First-principles data

GFN1-xTB (tight binding) run on Bi6TeSe5 in P3m1, -1% biaxial strain in the (0001) plane finished: mean atomic volume = 27.2 Å^3/atom
revPBE+D3(BJ) run on Ca2F6Sr in P-3m1, #164 finished: mean atomic volume = 14.9 Å^3/atom
PET-OMat-S (machine-learned potential) run on BiGa2LaO6 in P4/mmm, #123 finished: mean atomic volume = 11.9 Å^3/atom
MEAM (force field) run on Co5Fe3 in Pmm2, #25, -1.6% biaxial strain in the (010) plane finished: mean atomic volume = 11.2 Å^3/atom